## Cd$_4$HgSeTe$_4$ (I$\bar{4}$, no. 82), -1.2% [110] uniaxial strain
PET-MAD-S 1.6 (machine-learned potential) results
volume: 34 Å³ per atom

## CaScSe$_2$ (P4/mmm, no. 123)
LDA results
volume: 21 Å³ per atom

## V$_2$Al (Cmcm, no. 63), (010)-plane biaxial strain: +2%
r2SCAN+D3(BJ)-ATM results
volume: 14 Å³ per atom

## Sr$_2$GeO$_4$ (I4/mmm, no. 139), (001)-plane biaxial strain: +0.5%
rigid-ion Morse (force field) results
volume: 13 Å³ per atom